Simulation summary

IrN4F2 [I41/a] by r2SCAN+rVV10 => average volume per atom 15 Å³ per atom
YPd6Sn [Fm-3m] by DFT-r2SCAN => density 10.62 g/cm^3, ΔE vs. competing phases 12 meV/atom, atomisation energy per atom 4.68 eV atom⁻¹, DOS at EF 0.20 per eV per atom
Cd5Zn(OH)S5Cl [Cm] by HSE06+D3 => average volume per atom 21 Å³ per atom
Ca1 N2 Sn1 [I4̄2d, no. 122] by r2SCAN+rVV10 => average volume per atom 16 Å³ per atom
calcium indium sulfide [Cccm, no. 66], point defect Cd(In) by the study of a defect (r2SCAN+rVV10, along one configuration coordinate) => room-temperature linewidth of the acceptor emission band 0.41 eV, Huang–Rhys parameter S of the defect center 26.2
Cu3Sc2AlO6 [P63/mcm] by DFT-r2SCAN => average volume per atom 12 Å³ per atom
AgZn2BSe4 [I-42m] by DFT-r2SCAN => heat of formation -0.5 eV atom⁻¹
Br2 Cl2 Cs2 Mg1 [I4/mmm, no. 139] by DFT-r2SCAN => bulk modulus B 19 GPa
rubidium orthoborate(0001) [R3̄c, no. 167] by G₀W₀@r2SCAN, with the vacuum from r2SCAN => ionisation potential of the most stable crystal face from one-shot GW 3.15 eV, EA (G0W0) -1.30 eV
C4 Sc1 Ta3 [R3̄m, no. 166] by DFT-PBEsol => bulk modulus B 292 GPa
Ag2BiCu4O8 [P2/m] by DFT-r2SCAN => magnetic moment 0.0 μB per atom
O8 Pb1 Sn3(110) [C2/c, no. 15] by band alignment in G0W0 (on r2SCAN's bands) => ionisation potential of the most stable crystal face from one-shot GW 8.80 eV, EA (G0W0) 6.33 eV
Mg3Ge3V2O12 [C2/c] by r2SCAN+U => density 4.48 g/cm^3, ΔE vs. competing phases 62 meV/atom
PbBi2O4 [Cmcm] by DFT-HSE06 => computed smallest direct gap 2.48 eV
F16 Hg1 O16 P8 Tc1 Tl6(201̄) [C2/m, no. 12] by r2SCAN+rVV10 => surface energy per unit area 0.3 J/m²
Al1 Ge2 Hf3 La1 O18 Sr5 [P2₁/m, no. 11] by DFT-r2SCAN (remark: without LO-TO splitting) => highest-frequency Γ mode without LO–TO splitting 833 1/cm
Ga1 K1 O8 Ti3 [P2/m, no. 10] by DFT-r2SCAN => average volume per atom 12 Å³ per atom
Fe1 Mo17 Ni1 S39 Ti3 [P1, no. 1] by DFT-r2SCAN => rigidity modulus 29 GPa, elastic modulus (E) 73 GPa
Mg1 O2 V1 [R3̄m, no. 166] by DFT-HSE06 => heat of formation -2.6 eV atom⁻¹
Ag7 Ga8 Mo1 S12 Te4 [P1, no. 1] by DFT-r2SCAN => rigidity modulus 17 GPa, elastic modulus (E) 47 GPa
Ba1 S3 Sb6 Sc6 Sr2 Zr6 [Immm, no. 71] by DFT-r2SCAN => bulk modulus B 76 GPa
Al1 Bi4 Cs1 Sn4 Ti15 [P6̄m2, no. 187] by a learned potential, on a structure that the potential relaxed and DFT didn't => MLIP-relaxed volume (no DFT relaxation) 21.78 Å³ per atom, MLFF formation energy E_form of the MLFF-optimised structure without DFT re-optimisation -0.315 eV atom⁻¹, MLIP energy above competing phases (MLIP-relaxed structure, no DFT relaxation) 47 meV/atom
Cu1 N2 P1 [I4̄2d, no. 122] by DFT-r2SCAN => density 5.32 g/cm^3, ΔE vs. competing phases 16 meV/atom, atomisation energy per atom 4.48 eV atom⁻¹
YRu2Zn20 [Fd-3m] by DFT-r2SCAN => rigidity modulus 60 GPa, elastic modulus (E) 150 GPa
CsHf12In3Bi3 [R-3m] by r2SCAN+rVV10 => elongation of the Wulff polyhedron 1, flatness of the equilibrium crystal shape 8.47, area fraction of the dominant facet family in the Wulff shape 82 %, weighted surface energy of the Wulff shape 0.40 J/m², sphericity (Wulff construction) 0.47
Cs3K3Mg5F16 [I4mm] by r2SCAN+rVV10 => magnetic moment 0.0 μB per atom
CsCuHfSe3 [P21/m] by r2SCAN+rVV10 => average volume per atom 27 Å³ per atom
As1 H4 Si2(0001) [R3̄, no. 148] by DFT-r2SCAN => surface energy per unit area 0.0 J/m²
Rb4 S7 Sc14 Se14(001) [C2/m, no. 12] by DFT-r2SCAN => work function 0.7 eV
Rb31BaAcTi7O32 [P1], (100) surface by DFT-r2SCAN => surface energy per unit area 0.4 J/m²
Ca4 Hf1 N4 [P1̄, no. 2] by DFT-HSE06 => computed smallest direct gap 2.28 eV, computed band gap with SOC 2.14 eV
Ga5 Nb2 Zn1 [P4̄m2, no. 115], no spin by DFT-r2SCAN => heat of formation -0.3 eV atom⁻¹